Computed values

According to HSE06-D3(BJ) on r2SCAN+rVV10 geometries, one fluorine atom on free-standing single-layer hexagonal BN containing a single boron vacancy (remark: r2SCAN+rVV10 missed the one such barrier measured; partly strain, at r2SCAN+rVV10's lattice constant) has a saddle-point energy for passage through the sheet relative to the isolated atom of -1.92 eV, an energy relative to ½ F2 (at the transition state for passing through) of -1.16 eV and an energy relative to an adatom on the pristine sheet (at the transition state for passing through) of -0.83 eV. According to HSE06-D3(BJ) on r2SCAN+rVV10 geometries, one Cl atom on free-standing monovacancy (V_C) graphene (remark: r2SCAN+rVV10 missed the one such barrier measured; partly strain, at r2SCAN+rVV10's lattice constant) has a saddle-point energy for passage through the sheet relative to the isolated atom of 0.96 eV and an energy relative to ½ Cl2 (at the transition state for passing through) of 2.28 eV. At the HSE06+rVV10 on r2SCAN+rVV10 geometries level, one tungsten atom on free-standing monolayer 1H-MoS2 with oxygen in place of one sulfur of the upper face (remark: the same calculation in r2SCAN+rVV10 missed its lab check; the atom pulls one of the sheet's from its place) shows a saddle-point energy for permeation relative to the free atom of -1.01 eV and a transition-state energy of through-layer migration, adatom on the pristine layer as reference of 0.83 eV. According to rev-vdW-DF2 on r2SCAN+rVV10 geometries, one Mg atom on free-standing monolayer 1T-HfSe2 with one Se vacancy in the upper face (remark: the same calculation in r2SCAN+rVV10 missed its lab check; may not be converged) has a saddle-point energy for permeation relative to the free atom of 1.00 eV and a transition-state energy of through-layer migration, adatom on the pristine layer as reference of 2.09 eV. At the r2SCAN+rVV10 level, individual Sb atom on free-standing graphene with a pore-6 defect (six atoms of one ring removed), its 6 edge atoms each decorated with a single F (remark: this method missed its lab check; the highest hop lies on one face, not in the crossing) shows a saddle-point energy for permeation relative to the free atom of 1.53 eV, a ΔETS for passing through the sheet (ref. bulk Sb) of 4.32 eV and a transition-state energy of through-layer migration, adatom on the pristine layer as reference of 1.70 eV. At the r2SCAN+rVV10 level, one Re atom on free-standing graphene with a divacancy whose 4 rim atoms each carry one H (remark: this method missed its lab check; a second code binds it more weakly; the highest hop lies on one face, not in the crossing) shows a saddle-point energy for permeation relative to the free atom of -0.54 eV. At the rev-vdW-DF2 on r2SCAN+rVV10 geometries level, one Ti atom on free-standing monolayer 1T-ZrS2 with one S vacancy in the upper face (remark: the same calculation in r2SCAN+rVV10 missed its lab check; may not be converged) shows a saddle-point energy for permeation relative to the free atom of -3.51 eV and a transition-state energy of through-layer migration, adatom on the pristine layer as reference of 1.66 eV. At the RPBE on r2SCAN+rVV10 geometries level, Ca/1H-MoS2 monolayer with one upper-face S monovacancy (one Ca atom, no substrate) (remark: the same calculation in r2SCAN+rVV10 missed its lab check; an electronic state is unsure) shows a saddle-point energy for permeation relative to the free atom of 4.13 eV and a transition-state energy of through-layer migration, adatom on the pristine layer as reference of 4.88 eV. According to HSE06+rVV10 on r2SCAN+rVV10 geometries, Ni/1H-MoS2 free-standing monolayer with one S2 double vacancy, both S atoms of a column removed (one Ni atom) (remark: the same calculation in r2SCAN+rVV10 missed its lab check; the top is a crossing of two electronic states) has a saddle-point energy for permeation relative to the free atom of -0.89 eV and a transition-state energy of through-layer migration, adatom on the pristine layer as reference of 1.42 eV. According to HSE06-D3(BJ) on r2SCAN+rVV10 geometries, one Br atom interacting with a free-standing 1H-WS2 monolayer containing one V_S on its top face (remark: r2SCAN+rVV10 missed the one such barrier measured; bonds of the sheet break open; partly strain, at r2SCAN+rVV10's lattice constant) has a saddle-point energy for passage through the sheet relative to the isolated atom of 5.99 eV and an energy relative to ½ Br2 (at the transition state for passing through) of 7.14 eV. According to HSE06+rVV10 on r2SCAN+rVV10 geometries, one Mo atom on free-standing monolayer 1H-WSe2 with one Se vacancy in the upper face (remark: the same calculation in r2SCAN+rVV10 missed its lab check; the top is a crossing of two electronic states) has a saddle-point energy for permeation relative to the free atom of 0.07 eV and a transition-state energy of through-layer migration, adatom on the pristine layer as reference of 0.82 eV. At the HSE06+rVV10 on r2SCAN+rVV10 geometries level, individual Al atom on free-standing graphene with a pore-6 defect (six atoms of one ring removed), its 6 edge atoms each decorated with a single F (remark: the same calculation in r2SCAN+rVV10 missed its lab check) shows a saddle-point energy for permeation relative to the free atom of -0.36 eV and a transition-state energy of through-layer migration, adatom on the pristine layer as reference of 0.78 eV. At the HSE06+rVV10 on r2SCAN+rVV10 geometries level, Ti adatom on freestanding pristine 1H-WSe2 monolayer, biaxially stretched by 6% (remark: the same calculation in r2SCAN+rVV10 missed its lab check; may not be converged; the highest hop lies on one face, not in the crossing) shows a saddle-point energy for permeation relative to the free atom of -1.75 eV. At the rev-vdW-DF2 on r2SCAN+rVV10 geometries level, one Li atom on a perfect, vacancy-free 1T-HfSe2 ML sheet (freestanding) (remark: the same calculation in r2SCAN+rVV10 missed its lab check; may not be converged) shows a saddle-point energy for permeation relative to the free atom of 0.31 eV. At the r2SCAN+rVV10 level, lone Pd atom on a substrate-free h-BN monolayer with a four-atom hole left by taking out one N and its three nearest neighbours (remark: this method missed its lab check; the top is a crossing of two electronic states) shows a saddle-point energy for permeation relative to the free atom of -6.29 eV, a ΔETS for passing through the sheet (ref. bulk Pd) of -1.85 eV and a transition-state energy of through-layer migration, adatom on the pristine layer as reference of -5.00 eV. According to r2SCAN+rVV10, Ir adatom on free-standing graphene with a divacancy having 4 edge C atoms substituted by O (remark: this method missed its lab check) has a saddle-point energy for permeation relative to the free atom of -0.89 eV, a ΔETS for passing through the sheet (ref. bulk Ir) of 6.70 eV and a transition-state energy of through-layer migration, adatom on the pristine layer as reference of 0.30 eV. At the rev-vdW-DF2 on r2SCAN+rVV10 geometries level, single W atom on freestanding pristine monolayer GaSe (remark: the same calculation in r2SCAN+rVV10 missed its lab check; the top is a crossing of two electronic states) shows a saddle-point energy for permeation relative to the free atom of -1.05 eV. According to rev-vdW-DF2 on r2SCAN+rVV10 geometries, one Ni atom on free-standing monolayer 1H-WSe2 with one Se vacancy in the upper face (remark: the same calculation in r2SCAN+rVV10 missed its lab check; the path crosses beside the opening) has a saddle-point energy for permeation relative to the free atom of -1.59 eV and a transition-state energy of through-layer migration, adatom on the pristine layer as reference of 1.19 eV. At the rev-vdW-DF2 on r2SCAN+rVV10 geometries level, individual In atom on free-standing graphene with a pore-6 defect (six atoms of one ring removed), its 6 edge atoms each decorated with a single F (remark: the same calculation in r2SCAN+rVV10 missed its lab check; may not be converged) shows a saddle-point energy for permeation relative to the free atom of -0.40 eV and a transition-state energy of through-layer migration, adatom on the pristine layer as reference of 0.55 eV. According to rev-vdW-DF2 on r2SCAN+rVV10 geometries, isolated Mg atom on free-standing monolayer h-BN with a tetravacancy (one N and its 3 neighbours removed) whose 6 rim sites are occupied by O (remark: the same calculation in r2SCAN+rVV10 missed its lab check; the saddle is unconfirmed) has a saddle-point energy for permeation relative to the free atom of 0.72 eV and a transition-state energy of through-layer migration, adatom on the pristine layer as reference of 0.87 eV. According to HSE06+rVV10 on r2SCAN+rVV10 geometries, 1T-PtSe2 monolayer, free-standing, with adjacent upper-face and lower-face Se vacancies at minimum separation and one Mn atom (remark: the same calculation in r2SCAN+rVV10 missed its lab check) has a saddle-point energy for permeation relative to the free atom of -3.09 eV and a transition-state energy of through-layer migration, adatom on the pristine layer as reference of -1.33 eV. According to rev-vdW-DF2 on r2SCAN+rVV10 geometries, 1T-HfS2 monolayer, free-standing, with adjacent upper-face and lower-face S vacancies at minimum separation and one Zr atom (remark: the same calculation in r2SCAN+rVV10 missed its lab check; includes a lasting relaxation of the sheet) has a saddle-point energy for permeation relative to the free atom of -4.25 eV and a transition-state energy of through-layer migration, adatom on the pristine layer as reference of 1.15 eV. At the rev-vdW-DF2 on r2SCAN+rVV10 geometries level, one Al atom on free-standing pristine monolayer 1H-WSe2, at 2% biaxial tension (remark: the same calculation in r2SCAN+rVV10 missed its lab check; the saddle is unconfirmed) shows a saddle-point energy for permeation relative to the free atom of 0.72 eV. At the r2SCAN+rVV10 level, one S atom on free-standing monovacancy (V_C) graphene (remark: r2SCAN+rVV10 missed the one such barrier measured) shows a saddle-point energy for passage through the sheet relative to the isolated atom of -4.75 eV. According to r2SCAN+rVV10, a single P atom on a pristine freestanding h-BN monolayer (remark: r2SCAN+rVV10 missed the one such barrier measured; bonds of the sheet break open; the guest pulls one of the sheet's atoms from its place) has a saddle-point energy for passage through the sheet relative to the isolated atom of 5.76 eV. At the rev-vdW-DF2 on r2SCAN+rVV10 geometries level, Na adatom on free-standing 1T-phase PtSe2 monolayer with a single Pt monovacancy (remark: the same calculation in r2SCAN+rVV10 missed its lab check) shows a saddle-point energy for permeation relative to the free atom of -1.33 eV and a transition-state energy of through-layer migration, adatom on the pristine layer as reference of 0.16 eV. At the rev-vdW-DF2 on r2SCAN+rVV10 geometries level, one Na atom on free-standing graphene with a single C vacancy, at 6% biaxial tension (remark: the same calculation in r2SCAN+rVV10 missed its lab check; the saddle is unconfirmed) shows a saddle-point energy for permeation relative to the free atom of 0.69 eV and a transition-state energy of through-layer migration, adatom on the pristine layer as reference of 1.95 eV. At the RPBE on r2SCAN+rVV10 geometries level, one Ta atom on suspended single-layer 1H-MoS2 with two adjacent S2 double vacancies, each an empty column (remark: the same calculation in r2SCAN+rVV10 missed its lab check) shows a saddle-point energy for permeation relative to the free atom of -4.53 eV and a transition-state energy of through-layer migration, adatom on the pristine layer as reference of -2.22 eV. According to r2SCAN+rVV10, isolated Y atom on defective free-standing ML 1T-PtSe2 (one V_Se, upper Se sublayer) (remark: this method missed its lab check) has a saddle-point energy for permeation relative to the free atom of -5.03 eV, a ΔETS for passing through the sheet (ref. bulk Y) of -0.70 eV and a transition-state energy of through-layer migration, adatom on the pristine layer as reference of -0.46 eV. At the RPBE on r2SCAN+rVV10 geometries level, Ru single atom on divacancy-defective freestanding h-BN monolayer (remark: the same calculation in r2SCAN+rVV10 missed its lab check; the saddle is unconfirmed) shows a saddle-point energy for permeation relative to the free atom of -6.39 eV and a transition-state energy of through-layer migration, adatom on the pristine layer as reference of -6.05 eV. At the rev-vdW-DF2 on r2SCAN+rVV10 geometries level, one chromium atom on free-standing monolayer 1H-MoS2 with oxygen in place of one sulfur of the upper face (remark: the same calculation in r2SCAN+rVV10 missed its lab check; the path crosses beside the opening) shows a saddle-point energy for permeation relative to the free atom of 0.84 eV and a transition-state energy of through-layer migration, adatom on the pristine layer as reference of 2.22 eV. According to RPBE on r2SCAN+rVV10 geometries, Mg single atom + V_Se(top) in free-standing InSe monolayer (remark: the same calculation in r2SCAN+rVV10 missed its lab check) has a saddle-point energy for permeation relative to the free atom of 0.28 eV and a transition-state energy of through-layer migration, adatom on the pristine layer as reference of 0.24 eV.